Relaxed structures from a DFT study of CF2 adsorbed on bare amorphous Al2O3

They can include metastable forms and reference structures, such as a clean host or a free molecule. Learned potentials proposed many of the starting structures, and made any amorphous part.

A slab (Al36CF2H6O57), relaxed in r2SCAN+rVV10 with the first 52 atoms held:
102
Lattice="10.3634 0 0 -0.0736 10.699 0 0 0 27" pbc="T T F"
H 0.559 4.656 5
H 9.607 0.713 5.199
H 5.632 10.403 5.731
O 0.467 5.129 5.829
O 9.748 10.666 5.761
H 9.216 6.821 6.071
O 5.081 10.394 6.52
H 5.85 3.325 6.611
H 1.074 0.032 6.696
O 8.667 6.339 6.703
O 9.895 2.857 6.856
O 7.309 9.059 6.923
O 7.394 1.112 7.008
O 5.21 2.731 7.013
O 2.407 3.369 7.13
Al 9.449 4.684 7.081
Al 1.776 5.05 7.104
O 2.843 6.349 7.106
Al 8.641 10.293 7.097
O 1.708 0.529 7.281
Al 1.059 2.227 7.485
Al 5.694 1.061 7.626
O 7.882 4.029 7.639
O 9.609 8.793 7.656
Al 8.473 2.212 7.85
Al 5.698 9.097 7.78
Al 8.071 7.673 7.858
O 3.776 9.044 8.201
Al 3.864 3.176 8.336
O 0.419 4.942 8.326
O 9.387 0.712 8.424
Al 3.141 7.388 8.432
O 4.031 1.361 8.509
O 6.329 7.542 8.528
Al 2.936 10.63 8.5
O 5.972 10.427 8.972
Al 6.879 4.149 9.114
O 0.801 2.328 9.245
O 5.134 4.168 9.174
Al 10.305 8.272 9.16
O 1.593 7.613 9.329
O 9.011 7.104 9.36
O 7.605 2.534 9.503
O 2.728 4.054 9.619
Al 0.226 0.58 9.739
O 4.096 6.629 9.674
Al 0.954 4.024 9.782
O 1.936 10.629 9.955
O 7.274 5.504 10.122
Al 5.875 6.843 10.183
O 9.971 9.604 10.252
Al 4.009 4.947 10.604
Al 5.891 10.11 10.676
Al 8.951 6.043 10.78
Al 8.101 1.824 10.992
O 10.144 4.626 11.006
Al 1.84 7.178 11.049
O 6.287 8.392 11.145
O 9.783 1.371 11.178
O 7.264 0.357 11.468
O 0.115 7.339 11.493
O 4.406 10.547 11.542
O 2.452 5.628 11.627
O 5.205 5.947 11.646
O 4.569 3.472 11.689
Al 2.529 10.361 11.695
O 2.56 8.516 11.92
Al 10.102 9.013 11.93
O 2.337 1.49 12.227
O 7.58 2.791 12.411
Al 0.585 1.367 12.539
O 8.537 5.87 12.516
O 0.773 10.308 12.546
Al 3.492 2.628 12.828
Al 5.917 3.248 12.832
Al 6.902 8.335 12.818
O 8.547 9.03 12.783
Al 9.902 4.66 12.894
Al 7.812 10.613 13.126
O 0.019 2.902 13.181
Al 4.861 0.046 13.322
Al 2.387 5.386 13.396
Al 5.099 6.054 13.363
O 5.002 1.805 13.511
O 6.288 9.861 13.589
Al 2.703 8.381 13.74
Al 8.751 2.631 13.856
O 2.99 3.881 13.854
O 6.071 4.641 13.9
O 0.712 5.58 13.861
O 3.524 6.712 13.899
O 6.446 7.065 13.852
O 3.426 9.932 13.932
O 8.752 0.96 14.12
Al 7.654 5.664 14.085
O 8.693 4.244 14.389
O 1.178 8.168 14.482
Al 0.181 6.894 14.932
O 8.714 6.79 15.119
C 9.362 6.601 16.438
F 8.912 5.443 16.969
F 8.894 7.577 17.245

A slab (Al36CF2H6O57), relaxed in r2SCAN+rVV10 with the first 52 atoms held:
102
Lattice="10.3634 0 0 -0.0736 10.699 0 0 0 27" pbc="T T F"
H 0.559 4.656 5
H 9.607 0.713 5.199
H 5.632 10.403 5.731
O 0.467 5.129 5.829
O 9.748 10.666 5.761
H 9.216 6.821 6.071
O 5.081 10.394 6.52
H 5.85 3.325 6.611
H 1.074 0.032 6.696
O 8.667 6.339 6.703
O 9.895 2.857 6.856
O 7.309 9.059 6.923
O 7.394 1.112 7.008
O 5.21 2.731 7.013
O 2.407 3.369 7.13
Al 9.449 4.684 7.081
Al 1.776 5.05 7.104
O 2.843 6.349 7.106
Al 8.641 10.293 7.097
O 1.708 0.529 7.281
Al 1.059 2.227 7.485
Al 5.694 1.061 7.626
O 7.882 4.029 7.639
O 9.609 8.793 7.656
Al 8.473 2.212 7.85
Al 5.698 9.097 7.78
Al 8.071 7.673 7.858
O 3.776 9.044 8.201
Al 3.864 3.176 8.336
O 0.419 4.942 8.326
O 9.387 0.712 8.424
Al 3.141 7.388 8.432
O 4.031 1.361 8.509
O 6.329 7.542 8.528
Al 2.936 10.63 8.5
O 5.972 10.427 8.972
Al 6.879 4.149 9.114
O 0.801 2.328 9.245
O 5.134 4.168 9.174
Al 10.305 8.272 9.16
O 1.593 7.613 9.329
O 9.011 7.104 9.36
O 7.605 2.534 9.503
O 2.728 4.054 9.619
Al 0.226 0.58 9.739
O 4.096 6.629 9.674
Al 0.954 4.024 9.782
O 1.936 10.629 9.955
O 7.274 5.504 10.122
Al 5.875 6.843 10.183
O 9.971 9.604 10.252
Al 4.009 4.947 10.604
Al 5.894 10.115 10.669
Al 8.959 6.055 10.795
Al 8.106 1.829 10.99
O 10.149 4.636 11.02
Al 1.833 7.171 11.047
O 6.289 8.395 11.13
O 9.784 1.377 11.178
O 7.264 0.363 11.471
O 0.104 7.331 11.481
O 4.41 10.547 11.526
O 2.454 5.623 11.625
O 5.209 5.941 11.641
O 4.573 3.459 11.666
Al 2.53 10.361 11.696
O 2.547 8.517 11.91
Al 10.11 9.005 11.941
O 2.34 1.492 12.208
O 7.588 2.807 12.406
Al 0.594 1.376 12.53
O 0.769 10.317 12.547
O 8.542 5.885 12.557
Al 3.497 2.622 12.81
Al 5.912 3.232 12.806
Al 6.901 8.336 12.793
O 8.547 9.027 12.791
Al 9.929 4.695 12.925
Al 7.813 10.613 13.126
O 0.031 2.911 13.181
Al 4.867 0.046 13.302
Al 2.398 5.376 13.393
Al 5.084 6.06 13.352
O 5.01 1.8 13.493
O 6.287 9.853 13.582
Al 2.701 8.394 13.729
Al 8.764 2.635 13.842
O 3.015 3.876 13.837
O 6.446 7.064 13.822
O 6.037 4.622 13.883
O 0.735 5.6 13.883
O 3.523 6.722 13.879
O 3.414 9.955 13.891
O 8.729 0.969 14.128
Al 7.588 5.589 14.069
O 8.711 4.243 14.409
O 1.195 8.19 14.491
Al 0.663 6.773 15.243
C 8.243 6.593 15.747
O 9.383 6.998 15.985
F 1.56 6.107 16.462
F 7.374 6.946 16.69

A slab (Al36CF2H6O57), relaxed in r2SCAN+rVV10 with the first 52 atoms held:
102
Lattice="10.3634 0 0 -0.0736 10.699 0 0 0 27" pbc="T T F"
H 0.559 4.656 5
H 9.607 0.713 5.199
H 5.632 10.403 5.731
O 0.467 5.129 5.829
O 9.748 10.666 5.761
H 9.216 6.821 6.071
O 5.081 10.394 6.52
H 5.85 3.325 6.611
H 1.074 0.032 6.696
O 8.667 6.339 6.703
O 9.895 2.857 6.856
O 7.309 9.059 6.923
O 7.394 1.112 7.008
O 5.21 2.731 7.013
O 2.407 3.369 7.13
Al 9.449 4.684 7.081
Al 1.776 5.05 7.104
O 2.843 6.349 7.106
Al 8.641 10.293 7.097
O 1.708 0.529 7.281
Al 1.059 2.227 7.485
Al 5.694 1.061 7.626
O 7.882 4.029 7.639
O 9.609 8.793 7.656
Al 8.473 2.212 7.85
Al 5.698 9.097 7.78
Al 8.071 7.673 7.858
O 3.776 9.044 8.201
Al 3.864 3.176 8.336
O 0.419 4.942 8.326
O 9.387 0.712 8.424
Al 3.141 7.388 8.432
O 4.031 1.361 8.509
O 6.329 7.542 8.528
Al 2.936 10.63 8.5
O 5.972 10.427 8.972
Al 6.879 4.149 9.114
O 0.801 2.328 9.245
O 5.134 4.168 9.174
Al 10.305 8.272 9.16
O 1.593 7.613 9.329
O 9.011 7.104 9.36
O 7.605 2.534 9.503
O 2.728 4.054 9.619
Al 0.226 0.58 9.739
O 4.096 6.629 9.674
Al 0.954 4.024 9.782
O 1.936 10.629 9.955
O 7.274 5.504 10.122
Al 5.875 6.843 10.183
O 9.971 9.604 10.252
Al 4.009 4.947 10.604
Al 5.895 10.114 10.67
Al 8.96 6.056 10.796
Al 8.105 1.83 10.992
O 10.146 4.633 11.02
Al 1.831 7.17 11.046
O 6.292 8.394 11.131
O 9.783 1.378 11.178
O 7.261 0.365 11.476
O 0.101 7.332 11.479
O 4.408 10.544 11.526
O 2.456 5.624 11.621
O 5.208 5.939 11.64
O 4.575 3.456 11.662
Al 2.529 10.361 11.696
O 2.542 8.517 11.908
Al 10.111 9.006 11.944
O 2.34 1.496 12.205
O 7.589 2.812 12.405
Al 0.596 1.38 12.526
O 0.767 10.321 12.547
O 8.545 5.891 12.56
Al 3.499 2.621 12.808
Al 5.912 3.229 12.805
Al 6.905 8.334 12.794
O 8.548 9.033 12.795
Al 9.928 4.691 12.922
Al 7.804 10.615 13.133
O 0.023 2.905 13.188
Al 4.863 0.042 13.302
Al 2.402 5.376 13.39
Al 5.083 6.058 13.351
O 5.01 1.796 13.491
O 6.281 9.845 13.583
Al 2.692 8.393 13.727
O 3.026 3.879 13.835
O 6.457 7.05 13.811
Al 8.756 2.64 13.85
O 6.036 4.618 13.883
O 0.741 5.59 13.87
O 3.524 6.725 13.877
O 3.406 9.956 13.889
O 8.699 0.977 14.147
Al 7.58 5.586 14.059
O 8.707 4.254 14.407
O 1.177 8.184 14.474
Al 0.633 6.766 15.228
O 8.027 6.449 15.675
C 9.119 6.881 16.023
F 1.536 6.127 16.465
F 9.083 7.517 17.194
